Calculated properties

- ReGe₂(401̄) surface (No. 12): r2SCAN work function 4.72 eV
- Zr2V3Ru (P63/mmc), (10-12) surface: r2SCAN work function 3.65 eV
- Ta₂NbRu(211) surface (No. 225): r2SCAN work function 3.92 eV
- GaTi8N4 (I4/m), (130) surface: r2SCAN work function 3.60 eV
- Tl₂PbSb(120) surface (No. 57): r2SCAN+rVV10 work function 3.94 eV
- Fe13Ge2 (C2/m), (20-1) surface: r2SCAN work function 3.74 eV
- Ta5GaSn2 (I4/mcm), (100) surface: r2SCAN work function 3.79 eV
- Sc₂HfN(103) surface (No. 71): r2SCAN+rVV10 work function 3.25 eV
- TiAlGe(010) surface (No. 63): r2SCAN work function 4.14 eV
- PaOs (Cmcm), (010) surface: r2SCAN work function 3.29 eV
- TaReSi (Pnma), (111) surface: r2SCAN+rVV10 work function 4.52 eV
- Mg₂Pd₂Ga(101) surface (No. 71): r2SCAN work function 3.84 eV
- V₅CAs₃(0001) surface (No. 193): r2SCAN work function 4.17 eV
- Sc₆In₂O(111) surface (No. 225): r2SCAN work function 3.82 eV
- MnAl₅(112̄6) surface (No. 167): r2SCAN work function 4.18 eV
- rutile tungsten(IV) oxide(110) surface (No. 136): r2SCAN work function 5.04 eV [lab value: WO2 (P21/c): work function 4.95 eV]
- HfGa (Pbcm), (101) surface: r2SCAN work function 4.21 eV
- C15 YIr₂(311) surface (No. 227): PBEsol work function 4.07 eV
- ThIr₃(101̄1) surface (No. 166): r2SCAN work function 3.36 eV
- LiRh₃Zn₄(114) surface (No. 139): r2SCAN work function 4.47 eV
- Nb4W5 (I4/mmm), (310) surface: r2SCAN work function 3.86 eV
- VWAsP (Pmn21), (120) surface: r2SCAN+rVV10 work function 4.57 eV
- FeAl5 (I4/mcm), (112) surface: r2SCAN work function 4.24 eV
- BaSb₂(310) surface (No. 11): r2SCAN+rVV10 work function 3.68 eV